Calculated properties

Within DFT (LDA), KErO$_{2}$ (R-3m) (uniaxially strained by +1.6% along [0001]) is found to have a magnetic moment of 0.8 μB/atom.